Calculated properties

Task: estimate the PBEsol+SOC result for HfNbVN3 [P312].
Answer: magnetization M 0.15 μB/atom

Task: estimate the LDA+U result for SrFe$_{2}$S$_{4}$ [I4/m] (at the lattice parameters of BaFe$_{2}$S$_{4}$).
Answer: magnetization M 0.00 μB/atom

Q: What does r2SCAN meta-GGA give for CoSnCl$_{5}$F [P1] (pressure: 1 GPa)?
A: The magnetization M is 0.38 μB/atom.

Q: What does r2SCAN meta-GGA give for Ni2AuZn [C2/m]?
A: The magnetization M is 0.18 μB/atom.